Computed values

When a free-standing (-111) film of 6 cation layers cut from monoclinic (P21/c) HfO2 (bare, doped with 1 Ce for Hf per 44 Å² cell, dopants in the outermost cation layer) is calculated with r²SCAN+rVV10 (remark: not checked against measurements), the mean Δ bond vector, doped vs undoped, in cation layer 1 from the dopant-side face is 0.15 Å, the mean Δ bond vector, doped vs undoped, in cation layer 2 from the dopant-side face is 0.03 Å, the mean Δ bond vector, doped vs undoped, in cation layer 3 from the dopant-side face is 0.01 Å, the mean Δ bond vector, doped vs undoped, in cation layer 4 from the dopant-side face is 0.01 Å, the mean Δ bond vector, doped vs undoped, in cation layer 5 from the dopant-side face is 0.01 Å and the mean Δ bond vector, doped vs undoped, in cation layer 6 from the dopant-side face is 0.00 Å.

When Mn at the (11-24)[1-100] symmetric tilt boundary in hexagonal close-packed Ru (substitutional at Ru site, 1.55 solute atoms/nm²) is calculated with PBEsol + Landauer transport (remark: the same calculation in r2SCAN missed its lab check on pure metals' clean boundaries; what a magnetic solute adds depends strongly on the functional; may not be converged), the spin-up specific resistance is 1.39 fΩ m² and the AR_↓ is 1.44 fΩ m².